First-principles data

silicon vacancy (V_Si) in the vicinity of the Si(111)-SiO<sub>2</sub> interface, 0.7 Å into the Si from interface 2, at a site bonded to 1 O + 3 Si, Fermi level at the VBM of Si, against Si / HISS (remark: one site in one model; not checked against measurements) / defect formation energy E<sub>f</sub> for q = +1: 3.72 eV / defect formation energy E<sub>f</sub> for q = -1: 5.00 eV / defect formation energy E<sub>f</sub> for q = -2: 6.80 eV
zinc-blende indium monophosphide, niobium at the indium position, charge +2, atom: P with 1 Nb at 2.40 Å and 3 In at 2.66 Å, 2.4 Å from the defect / PBEsol ΔSCF on r²SCAN geometries (remark: such values missed their lab check, which had only other elements; one k-point can split like atoms by about 0.3 eV) / change in phosphorus 2p binding energy from its perfect-crystal value: 0.55 eV
amorphous Ga2O3, reaction Ga-O + NH3 → Ga-NH2 + H-O of one molecule with one Ga-O bond, at one 2.01 Å bond picked as typical, with the attacked Ga bonded to 6 O, and the leaving O to 3 Ga at angles of 112° and 136° to the bond / rev-vdW-DF2 on r²SCAN+rVV10 geometries (remark: barely checked against measurements; a learned potential made the glass; other bonds change too; probably about 0.2 eV too low, to judge by coupled cluster on molecules; the search is unsure in glasses with a metal; includes a lasting rearrangement of the glass; a higher saddle may lie on the way) / barrier height ΔE‡ relative to the infinitely separated molecule and glass: 2.28 eV
hydroxylated monoclinic ZrO2(-111), with 4.5 bridging OH per nm², Si atom (bonded to 3 H and N, and to 2 O of the surface) of intact adsorbed trisilylamine, coverage 0.75 per nm² / HSE06 ΔSCF on r²SCAN+rVV10 geometries (remark: its lab check passed, but had no case like this) / Si 2p3/2 BE (vs. E<sub>vac</sub> of the adsorbate-free surface, one-point calibration to experiment): 105.62 eV
H-modified Si(100) (3.4 H atoms/nm² added to the clean p(2×2) buckled-dimer surface), recoil ejection of H from the surface, topmost H, bonded to 1 surface Si atom, initial velocity along the outward normal, 1.18 nm² supercell, T = 0 K / r²SCAN (remark: on a coarse k-mesh that may miss the band edges) / calculated initial band gap of the slab (before the kick): 0.79 eV
SiH3(NMe2) adsorbed on fluorinated wurtzite ZnO(0001), with 5.6 bridging F per nm², adsorbed without dissociation, 0.92/nm² / r²SCAN+rVV10 (remark: the slab has an unscreened polarization field; a bond of the surface opens) / shortest N_ads–Zn_surf bond distance: 2.09 angstrom / shortest H_ads–Zn_surf bond distance: 1.74 angstrom / shortest Si_ads–F_surf bond distance: 1.69 angstrom / largest Δr(Si–H) upon adsorption: 0.135 angstrom / largest Δr(Si–N) upon adsorption: 0.118 angstrom / largest Δr(C–N) upon adsorption: 0.033 angstrom
the reaction Rh(acac)(CO)2* → Rh(acac)(CO)* + CO* on Rh(211) precovered with 1.7 acac per nm², 1.78 nm² cell, acac: acetylacetonate / harmonic transition-state theory on r²SCAN+rVV10//rev-vdW-DF2 (remark: the same calculation in rev-vdW-DF2 missed its lab check on clean surfaces' barriers; the slab's lower magnetic state isn't used; may be too fast, as any rise to the separated fragments isn't counted) / lg(k<sub>fwd</sub>/s⁻¹) at 200 °C: 9.0 / lg(k<sub>fwd</sub>/s⁻¹) at 300 °C: 9.6 / lg(k<sub>fwd</sub>/s⁻¹) at 400 °C: 10.0
PbZr<sub>0.5</sub>Ti<sub>0.5</sub>O<sub>3</sub>(001) thin-film capacitor (polar tetragonal P4mm phase) with Rh-terminated RhAl(001) electrodes at zero bias (short circuit), 17 cation planes thick, ending in (Zr,Ti)O2, ordered alloy, CsCl-type RhAl strained to fit the film, abrupt single-domain model, planes counted from the interface that the polarization points away from / r²SCAN+rVV10 (remark: not checked against measurements; the electrode is strained by up to 5.2%) / out-of-plane polar cation–anion displacement in cation layer 1: 0.30 angstrom / out-of-plane polar cation–anion displacement in cation layer 2: 0.37 angstrom / out-of-plane polar cation–anion displacement in cation layer 3: 0.31 angstrom / out-of-plane polar cation–anion displacement in cation layer 4: 0.41 angstrom / out-of-plane polar cation–anion displacement in cation layer 5: 0.31 angstrom / out-of-plane polar cation–anion displacement in cation layer 6: 0.41 angstrom
wurtzite aluminium nitride (space group P6<sub>3</sub>mc), zinc-zirconium pair (Zn<sub>Al</sub>–Zr<sub>Al</sub>), charge +1, spin 1/2, about Cs symmetry, nucleus: Al with 4 N at 1.87 to 1.90 Å, 1.9 Å from the atom with the most spin / HSE (remark: the isotropic part lacks core polarization) / a<sub>iso</sub>(²⁷Al): -24.4 MHz / b(²⁷Al) = (A<sub>∥</sub> − A<sub>iso</sub>)/2: 1.06 MHz
a-Ga-Zn-O (cation ratio Ga:Zn = 5:1), O atom (bonded to 3 Ga; 3.51 Å from the defect) at interstitial H (charge +1; as a hydroxyl; nearest metals Ga at 2.4 Å, Zn at 2.5 Å, Zn at 2.5 Å, Ga at 2.6 Å and Ga at 2.8 Å) / r²SCAN (remark: not checked against measurements; a learned potential made the glass; without the cell's charged background, about 0.2 eV higher per unit of positive charge; with the core hole its sign may differ) / initial-state ΔBE(O 1s) vs. the O mean in the defect-free film: 0.88 eV / initial-state O 1s core-level shift (CLS) from the same atom's binding energy in the pristine structure: 0.12 eV
activated complex in the gas-phase protolytic reaction between WCl<sub>4</sub>F and HF that yields WCl<sub>3</sub>F<sub>2</sub> and HCl, on the doublet potential energy surface / ωB97X-D3(BJ) / magnitude of ν<sub>imag</sub>: 623 1/cm / total Hirshfeld charge of the reactant 1 fragment: 0.05 e / spin density summed over the first reactant's atoms: 0.97
subsurface N_i at the Si/Ti-terminated C54-TiSi<sub>2</sub>(131) surface, axes a < b < c, the most weakly bound atom of an adsorbed layer of 9.5 N atoms/nm² (7 per cell), with the others left on the surface, most stable site up to 2.15 Å deep / r²SCAN+rVV10 on rescaled rev-vdW-DF2 geometries (remark: the same calculation in rev-vdW-DF2 missed its lab check on pure metals; the layer reconstructs the surface, and other reconstructions may be lower) / energy with respect to surface-adsorbed N: -0.42 eV
gaseous OsH3, name: osmium trihydride / binary-encounter-Bethe (BEB) theory on G0W0 levels//ωB97X-D3(BJ) (remark: not checked against measurements) / total ionization cross section at an incident electron energy of 10 eV: 0.433 Å² / total ionization cross section at an incident electron energy of 12 eV: 1.12 Å² / total ionization cross section at an incident electron energy of 15 eV: 2.70 Å² / total ionization cross section at an incident electron energy of 20 eV: 4.92 Å² / total ionization cross section at an incident electron energy of 30 eV: 7.38 Å² / total ionization cross section at an incident electron energy of 50 eV: 8.86 Å²
surface-fluorinated α-Al<sub>2</sub>O<sub>3</sub>(0001), 10.2 F nm⁻², ligand transfer F* + TiCl4 → Cl* + TiFCl3, which hands Cl to a top Al atom (originally bonded to 2 O and 2 F; already with 2 Cl in place of as many F), 1.37 nm² surface cell / r²SCAN+rVV10 (remark: the starting surface has a lower form) / zero-point energy correction to the pre-reaction adsorption energy: 0.03 eV
cubic AlIr (space group Pm-3m), random substitution of iridium by fluorine, 11.8 defects per 100 lattice sites, i.e. 24% of the Ir sublattice, static lattice, directionally averaged / LDA + Kubo-Greenwood on PBEsol geometries (remark: spin-orbit coupling, which is left out, would probably raise it; the lattice partly rebuilt itself on relaxing; not fully relaxed) / ρ<sub>0</sub>: 175 micro-ohm cm / concentration-normalised residual resistivity of the defects: 15 μΩ cm per % of sites
a-Ga-Zn-O (cation ratio Ga:Zn = 1:2), O atom (bonded to 1 Ga and 3 Zn at 1.87 to 2.15 Å) (the lower in coupling of 2 such), non-defective cell, melt-quench realization 5 / LAK on r²SCAN geometries (remark: such values missed their lab check; a learned potential made the glass) / C_Q(¹⁷O): -3.29 MHz
Pt(111)/monoclinic HfO<sub>2</sub>(010)/Pt(111) stack, C on O's site (1.3 Å outside the electrode's outer plane; nearest its centre are C at 0.0 Å, Pt at 2.0 Å and Pt at 2.0 Å) in a stack / PBEsol on r²SCAN geometries (remark: atoms' shifts narrowly missed their lab check; one small model of the interface; atoms move off their sites) / defect-induced Pt 4f BE shift in the initial-state approximation (one atom, 3.7 Å from the defect center): -0.01 eV / defect-induced O 1s BE shift in the initial-state approximation (one atom, 3.7 Å from the defect center): 0.30 eV / defect-induced O 1s BE shift in the initial-state approximation (one atom, 3.8 Å from the defect center): 0.03 eV / defect-induced Pt 4f BE shift in the initial-state approximation (one atom, 3.9 Å from the defect center): -0.07 eV
m-hafnium dioxide, nitrogen-copper pair (N<sub>O</sub>–Cu<sub>i</sub>), charge +1, spin 1/2, on the O site with 3 Hf at a mean 2.08 Å, about C1 symmetry, nucleus: Cu with 1 N at 1.90 Å, 3 O at 1.94 to 1.95 Å and 2 Hf at 2.52 to 2.54 Å, part of the defect and with the most spin / PBEsol on HSE06 geometries / Voronoi spin population of the atom: 0.457 electrons
monoclinic indium gallium zinc oxide (space group P2/m), nitrogen-nitrogen pair (N<sub>O</sub>–N<sub>O</sub>), Ga and Zn ordered in rows, charge +1, spin 1/2, on the O site with 2 Ga and 2 Zn at a mean 1.99 Å and the O site with 2 Ga and 2 Zn at a mean 1.99 Å, about C2h symmetry, nucleus: In with 6 O at 2.17 to 2.22 Å, 5.34 Å from the atom with the most spin, mean of 4 alike / HSE (remark: the isotropic part lacks core polarization) / isotropic part of the ¹¹⁵In hyperfine interaction: 1.33 MHz / ¹¹⁵In dipolar hyperfine coupling T (A∥ = A<sub>iso</sub> + 2T): 0.19 MHz
protolytic elimination of HCl from Ta(CH<sub>3</sub>)<sub>3</sub>Cl<sub>2</sub> + PH<sub>3</sub> to form Ta(CH<sub>3</sub>)<sub>3</sub>(PH<sub>2</sub>)Cl in the gas phase / PW6B95-D3(BJ)//ωB97X-D3(BJ) (remark: the same calculation in ωB97M-V missed its lab check on transition metals' reaction enthalpies) / enthalpy change of the reaction at 298 K: 145.0 kJ/mol
second intermediate formed when OH⁻ cleaves the Si-Si bond of Si(SiH<sub>3</sub>)<sub>2</sub>(OH)-SiH<sub>3</sub> (cluster model of silicon) in water, 2 further explicit waters, etchant at 1 mol/L, associative path; at this point: with the bond broken and a new group on the center / B3LYP-D4/C-PCM / Si–Si distance to the leaving group: 4.079 angstrom
B1 magnesium monoxide, rhenium at the magnesium position, total magnetic moment 1 μB for q = 0 and 0 μB for q = -1 / HISS (remark: this method missed its lab check) / (0/-1) CTL above the VBM: 6.32 eV / (0/-1) CTL below the CBM: 1.49 eV
Si–N bond cleavage by aqueous HF<sub>2</sub>⁻ in the silicon nitride cluster model Si(NHSiH<sub>3</sub>)(OH)<sub>2</sub>-NHSiH<sub>3</sub>, 1 M etchant, 3 more waters treated explicitly, associative channel / r²SCAN-D4/SMD//B3LYP-D4 (remark: this method missed its lab check) / Gibbs free energy of TS3 (Si-N bond cleavage) relative to the separated reactants at 25 °C: 1.0 kJ/mol
protolytic elimination of HCl from MoCl<sub>5</sub> + PH<sub>3</sub> to form Mo(PH<sub>2</sub>)Cl<sub>4</sub> in the gas phase / CCSD(T)//ωB97X-D3(BJ) (remark: the same calculation in ωB97M-V missed its lab check on activation energies; its basis overbinds saddles with such heavy atoms, so the barrier is probably too low) / enthalpy of the doublet transition state relative to the separated reactants at 298 K: 54.8 kJ/mol
clean (0001) surface of ruthenium, C atom (in CH3; bonded to 3 H, and to 3 Ru of the surface) of reacted SiMe3(NHSiMe3) (split into C5H16NSi2 (on Ru) and CH3 (on Ru)), at a coverage of 0.99/nm² / RPBE ΔSCF on r²SCAN+rVV10 geometries (remark: not checked against measurements; other products may be lower) / core-level C 1s binding-energy shift (relative to C bonded to 3 H and Si in gaseous SiMe3(NHSiMe3), after adding the adsorbate-free surface's work function): -0.10 eV
reaction AlH(N(CH3)2)* → AlH* + N(CH3)2* on Al-terminated D023-ZrAl3(110) / harmonic transition-state theory on optB88-vdW//rev-vdW-DF2 (remark: the same calculation in rev-vdW-DF2 missed its lab check on barriers) / lg(k<sub>fwd</sub>/s⁻¹) at 200 °C: 5.4 / lg(k<sub>fwd</sub>/s⁻¹) at 300 °C: 6.9 / lg(k<sub>fwd</sub>/s⁻¹) at 400 °C: 7.9 / log10 k<sub>b</sub> (s⁻¹ per site, unit coverages) at 300 °C: 6.5
c-indium sesquioxide, iridium at the indium position, charge +1, spin 1/2, on the In site with 6 O at a mean 2.18 Å, about Ci symmetry, nucleus: In with 6 O at 2.13 to 2.24 Å, 3.35 Å from the atom with the most spin, mean of 2 alike / PBEsol on HSE06 geometries (remark: the isotropic part lacks core polarization) / isotropic part of the ¹¹⁵In hyperfine interaction: -29.7 MHz / ¹¹⁵In dipolar hyperfine coupling T (A∥ = A<sub>iso</sub> + 2T): 0.35 MHz
β-Si3N4(0001) with 6.0 NH2 and 6.0 NH per nm², reaction N-Zr(C5H5)(NH2)2* + NH3 → N-Zr(NH2)3* + CpH (co-reactant's ligand exchange; following N-H* + ZrCp(NMe2)3 → N-Zr(C5H5)(NMe2)2* + HNMe2 and then N-Zr(C5H5)(NMe2)2* + NH3 → N-Zr(C5H5)(NH2)(NMe2)* + HNMe2 and then N-Zr(C5H5)(NH2)(NMe2)* + NH3 → N-Zr(C5H5)(NH2)2* + HNMe2; the grafted Zr is bonded to one NH of the surface), 1.50 nm² cell / transition-state theory on HSE06-D3(BJ)//r²SCAN+rVV10 with a CCSD(T) cluster correction (remark: r2SCAN+rVV10 missed its lab check on barriers; a higher saddle may lie on the way) / log10 of the first-order rate constant in s⁻¹ for barrier crossing from the adsorbed state at 300 °C: -4.4 / log10 of the first-order rate constant in s⁻¹ for barrier crossing from the adsorbed state at 400 °C: -1.6
wurtzite gallium mononitride (space group P6<sub>3</sub>mc), calcium-phosphorus pair (Ca<sub>Ga</sub>–P<sub>N</sub>), total spin moment of 0 μB in the +3 charge state and 1 μB in the +2 charge state, with a metastable structure in the +3 charge state / HISS (remark: it has rearranged away from the named sites; one charge is never the lowest (negative U); the same atoms are lower as another defect; such values missed their lab check) / 0 K emission peak width (FWHM) for capture of a CBM electron by the +3 charge state: 0.42 eV
a-In-Zn-O (cation ratio In:Zn = 5:1), O atom (bonded to 3 In; 3.79 Å from the defect) at interstitial H (charge -1; as a hydroxyl; nearest metals Zn at 2.2 Å, In at 2.3 Å, In at 2.6 Å, In at 2.8 Å and In at 3.4 Å) / r²SCAN (remark: such values missed their lab check; a learned potential made the glass; it may ionize in a larger cell; metals trap two of the electrons, and in HSE06 such forms are almost never as stable as charge +1) / C_Q(¹⁷O): 5.59 MHz / asymmetry parameter η of the electric field gradient tensor: 0.22
a-Ga-Zn-O (cation ratio Ga:Zn = 2:1), O atom (neighbours Ga at 1.83 Å (which has 4 O), Ga at 1.91 Å (4 O), Zn at 1.93 Å (4 O)), non-defective cell, melt-quench realization 2, spectrum broadened by 1 eV, photon energies calibrated using the experimental ZnO peak / r²SCAN with half a core hole (remark: not checked against measurements; a learned potential made the glass) / O K-edge XANES peak height (absolute cross section, peak 1 of 2): 1.50 Mb / cross section at the 2nd of 2 maxima in the O K-edge NEXAFS: 0.88 Mb
the reaction TaBr5* + Al* → TaBr4* + AlBr* on Al-terminated Al3Ta(110) precovered with 17.2 Al per nm², 1.4 nm² cell / harmonic transition-state theory on optB88-vdW//rev-vdW-DF2 (remark: the same calculation in rev-vdW-DF2 missed its lab check on clean surfaces' barriers; the saddle has no imaginary mode on a rigid slab; may be too fast, as any rise to the separated fragments isn't counted) / log10 of the forward rate constant in s⁻¹ at 200 °C, per site at unit coverages: 8.2 / log10 of the forward rate constant in s⁻¹ at 300 °C, per site at unit coverages: 8.8 / log10 of the forward rate constant in s⁻¹ at 400 °C, per site at unit coverages: 9.3